Simulation summary

Cd3HgTe4 [P-43m] | PBEsol | compression modulus: 42 GPa
In₃Al₃SbP₅ [No. 8] | PET-OMat-S+D3(BJ) (machine-learned potential) | Hill-averaged shear modulus GH: 34.69 GPa | E_VRH: 89.16 GPa | max. Γ phonon freq. (computed cell): 422.4 cm^-1 | mixing enthalpy with respect to R3m InAlSb₂ and R3m InAlP₂: 5.075 meV atom⁻¹
Cu₂InGaSe₄ [No. 82], cadmium substituting for gallium (Cd_Ga), 1 in 4 | PBE | substitution energy: 0.45 eV
InGa₂AlO₆ [No. 8] | PBE | hole effective mass (harmonic mean over directions): 2.854 m_0
Ge₃SiO₈ [No. 10] | HSE06 | computed maximum gap around the Fermi energy: 3.697 eV | computed HOMO-LUMO energy gap ΔEHL: 3.697 eV
chalcopyrite MgSiP2 [I-42d] | PBEsol | E_form: -0.42 eV atom⁻¹
SbAs₃ [No. 166] | PBE | volume per atom: 25.4 Å^3/atom
K2NiF4-type Sr₂MnO₄, neutral manganese vacancy (V_Mn), 28-atom cell | PBE (remark: doubtful) | total magnetization of the cell: 0.219 Bohr magnetons | largest atomic spin magnetic moment: 2.281 Bohr magnetons
YNbSe4 [P2/m], sheet, 1 layer | PBE+D3(BJ) | mean distance to the closest neighbouring atom: 2.632 Å | thickness between the outermost atoms: 3.256 Å | lattice parameter a: 3.686 Å | lattice parameter b: 6.671 Å
LiF [Fm-3m], O substituting for F, 1 in 27 | TASK | computed maximum gap around the Fermi energy: 10.93 eV | computed HOMO-LUMO energy gap ΔEHL: 0.000 eV; vs experimental value: undoped LiF (Fm-3m): band gap 13.6 eV (direct)
Hf3SiO8 [Cmmm] | PBEsol | E_form: -3.31 eV atom⁻¹
InGa₃Al₂P₆ [No. 146], neutral gallium on the phosphorus site (Ga_P) (site 3 of 4), 24-atom cell, from the pure elements | PBEsol+D3 (remark: doubtful: it includes the strain energy of another functional's geometry) | ΔEf: 2.61 eV
Mg₃CdO₄ [No. 221] | PBE | E_form: -2.23 eV atom⁻¹
Hf2S2SeTe [Pm], sheet, 2 layers | r2SCAN | conduction band minimum below the vacuum level: 4.90 eV
Ni3Sn-type ZrNi₃, neutral zirconium vacancy (V_Zr), 24-atom cell, Ni-rich | MACE-MPA-0 (machine-learned potential) | ΔEf: 2.59 eV
ZnSnO₃ [No. 12], (100) surface, 12.6 Å film | RPBE (remark: doubtful: it includes the strain energy of another functional's geometry) | surface energy per unit area: 0.46 J m⁻²
GeC₅ [No. 156], (11-20) surface, 5.5 Å film | SCAN (remark: doubtful: it includes the strain energy of another functional's geometry) | surface energy per unit area: -1.35 J m⁻²
bulk Janus 3R-MoSSe, 2D sheet, 2 layers | rVV10 | cleavage energy: 0.52 J m⁻²
InAl₂P₃ [No. 119], (100) surface, 7.9 Å film | PBEsol | conduction band minimum below the vacuum level: 4.33 eV
Pb4TeSe3 [Pm-3m] | PBE | crystal density: 7.855 g/cm3 | mean distance to the closest neighbouring atom: 3.159 Å | lattice parameter a: 6.319 Å | average bond length from Se to its 6 closest atoms: 3.159 Å | average bond length from Te to its 6 closest atoms: 3.159 Å
Co2P [Pnma] | PBE (remark: doubtful) | density of states within about 0.4 eV of the Fermi energy: 0.923 states/eV per atom
WVS₃Se [No. 156], neutral selenium vacancy (Vac_Se), 24-atom cell, from the pure elements | PBE+D3(BJ) | ΔEf: 2.79 eV
Cd₂SSe [No. 129], (100) surface, 8.0 Å film | LDA (remark: doubtful: it includes the strain energy of another functional's geometry) | surface energy per unit area: 0.44 J m⁻²
LaYO₃ [No. 155], (10-10) surface, 6.9 Å film | PBEsol | conduction band minimum below the vacuum level: 1.61 eV